DFT results

Formula, Space group, Theory, Remark, Heat of formation [eV/atom], experiment
Ti2ZnSn, "I4/mmm, No. 139", MACE-MPA-0 (machine-learned potential), -, -0.30, -
ScNiGe, "P-62m, No. 189", HSE06, doubtful: it includes the strain energy of another functional's geometry, -0.83, -
Rb2O, "P6_3/mmc, No. 194", PBEsol, -, -0.97, "Rb2O (antifluorite, Fm-3m): formation enthalpy -330 kJ/mol, or -1.14 eV/atom (298 K)"
Sn2Ge7Si3, P3m1, PET-OMat-S (machine-learned potential), -, 0.07, -
MgYZn2Hg, I-4m2, MACE-MPA-0 (machine-learned potential), -, -0.28, -
Zr2VFe3, "R-3m, No. 166", LDA, doubtful: it includes the strain energy of another functional's geometry, -0.22, -
In3Ga2As4P, "R3m, No. 160", r2SCAN+rVV10, doubtful: it includes the strain energy of another functional's geometry, -0.36, -
K2CaH3F, "Immm, No. 71", PBEsol, -, -1.07, -